Calculations on Bi₂SbSe₄ (C2/m) with r2SCAN+rVV10 yield a magnitude of the Sb quadrupole coupling constant of 357 MHz and a Sb NQR frequency ν_NQR (highest line) of 107 MHz.
With r²SCAN, we obtain for ZrNiIn₂ (Cmcm) an interband contribution to ε2 at 3 eV of 14 and an interband contribution to ε2 at 5 eV of 11.
Calculations on ZnGeF6 (Fm-3m) with r²SCAN yield a cell volume per atom of 13.8 Å3/atom.
With r²SCAN, we obtain for MgAg₃Zn₂ (P4/mmm) a C_abs/V of a small sphere in water (400–700 nm) of 19 μm²/μm³ and a C_abs/V of a small sphere in water (700–1350 nm) of 1.0 μm²/μm³.
With r²SCAN, we obtain for Ca₂PtSn₂ (C2/m) an elastic tensor component C11 of 103 GPa, an elastic tensor component C12 of 34.2 GPa, an elastic tensor component C13 of 42.4 GPa, an elastic tensor component C22 of 113 GPa, an elastic tensor component C23 of 48.5 GPa and an elastic tensor component C33 of 96.9 GPa.
With r²SCAN, we obtain for Ca₃Pd₃Ge (Cmcm) a minimum Pd–Ge interatomic distance of 2.53 Å, a nearest-neighbour spacing d(Pd–Pd) of 2.72 Å and a minimum Ca–Pd interatomic distance of 3.03 Å.
Calculations on LuO(OH) (P2₁/m) with r²SCAN yield a magnitude of the H quadrupole coupling constant of 0.310 MHz and a H NQR frequency ν_NQR (highest line) of 0.232 MHz.
Calculations on KBa₂RhH₈ (P-3m1) with HSE yield a calculated smallest direct band-gap energy Eg,dir of 3.51 eV and a calculated band gap with SOC of 2.67 eV.